Computed values

1. Tl2CrPaS4 (space group P2/m): r2SCAN ρλ along the worst axis 166 ×10⁻¹⁶ Ω m², degree of spin polarization of the current 94 %